DFT results

Formula; Symmetry; Method; Result
silver manganese fluoride (Ag3MnF8); R-3; r²SCAN+U; "DOS-weighted average phonon frequency ωav 235 cm^-1; Debye temperature ΘD based on the mean phonon frequency ⟨ω⟩ 451 K; widest gap in the phonon density of states 66 cm^-1; E_ZPE 43.7 meV/atom; mass-specific isochoric heat capacity at 298 K 0.491 kJ/(kg K)"
alpha-potassium ditelluride; -; r²SCAN+rVV10; "mean phonon frequency ⟨ω⟩ for K atoms 106 cm^-1; mean phonon frequency ⟨ω⟩ for Te atoms 73 cm^-1"